Formula & Case & Functional & Remark & E$_{th}$ (thermochemical, 0 K) [eV] \\
\hline
gas-phase ion-pair formation e⁻ + GeH3(NMe2) → GeH2(NMe2)⁺ + H⁻ + e⁻ & - & CCSD(T)//ωB97X-D3(BJ) & not checked against measurements & 9.05 \\
GaCl⁺ + O + 2e⁻ channel in electron ionization of gaseous GaOCl & - & r2SCAN-D4//ωB97X-D3(BJ) & not checked against measurements & 13.08 \\
dissociative attachment process e + C$_2$F$_6$ → F + C$_2$F$_5$⁻ in the gas phase & parent molecule: hexafluoroethane & B2GP-PLYP-D3(BJ)//ωB97X-D3(BJ) & not checked against measurements & 3.44 \\
gas-phase dissociative ionization e⁻ + Ru(Me-amd)(CO)2 → Ru(CO)2 + Me-amd⁺ (rearranged) + 2 e⁻ & Me-amd: N,N'-dimethylacetamidinato & r2SCAN-D4//ωB97X-D3(BJ) & not checked against measurements & 12.17 \\
electron-induced heterolytic cleavage Hf(O)H → HfO⁺ + H⁻ in the gas phase & - & r2SCAN-D4//ωB97X-D3(BJ) & not checked against measurements & 9.58 \\
gas-phase ion-pair formation e⁻ + MoCpCl(CO)2 → MoCpCl(CO)⁻ + CO⁺ + e⁻ & - & ωB97M-V//ωB97X-D3(BJ) & not checked against measurements; a ground state's spin is unsure & 14.12 \\
process RuF(g) + e⁻ → Ru⁺(g) + F(g) + 2e⁻ & - & B2GP-PLYP-D3(BJ)//ωB97X-D3(BJ) & not checked against measurements; an atom's spin-orbit lowering may be too small & 11.42 \\
dissociative electron attachment to gas-phase NbS producing Nb⁻ and S & - & ωB97M-V//ωB97X-D3(BJ) & not checked against measurements; an atom's spin-orbit lowering may be too small & 4.47 \\
the gas-phase dissociative ionization e⁻ + IrCp(CO)(CNMe) → IrCp(CNMe)⁺ + CO + 2 e⁻ & CNMe: methyl isocyanide & r2SCAN-D4//ωB97X-D3(BJ) & not checked against measurements & 9.33 \\
the gas-phase dissociative electron attachment e⁻ + GeI4 → GeI3 + I⁻ & - & PBE0-D3(BJ)//ωB97X-D3(BJ) & not checked against measurements & -0.69 \\
dissociative electron attachment to gas-phase CoCl$_2$(OH$_2$) yielding Cl⁻ and CoCl(OH$_2$) & - & r2SCAN-D4//ωB97X-D3(BJ) & not checked against measurements & 0.21 \\
gas-phase dissociative ionization e⁻ + PCl2(OiPr) → PCl2 + OiPr⁺ (rearranged) + 2 e⁻ & - & ωB97M-V//ωB97X-D3(BJ) & not checked against measurements & 9.42 \\
gas-phase reaction of Ag(O$_2$CH) with a free electron to produce Ag and the O$_2$CH⁻ anion & - & B2GP-PLYP-D3(BJ)//ωB97X-D3(BJ) & not checked against measurements & -0.41 \\
gas-phase dissociative electron attachment e⁻ + BCl2(OMe) → BCl2 + OCH3⁻ & - & PBE0-D3(BJ)//ωB97X-D3(BJ) & not checked against measurements & 4.20 \\
appearance of Cl⁺ from gaseous NbCl$_2$ under electron impact (co-products: NbCl + 2 e⁻) & - & r2SCAN-D4//ωB97X-D3(BJ) & not checked against measurements & 18.02 \\
Pb(OH)$_2$⁺ + OH + 2e⁻ channel in electron ionization of gas-phase Pb(OH)$_3$ & - & r2SCAN-D4//ωB97X-D3(BJ) & not checked against measurements & 10.35 \\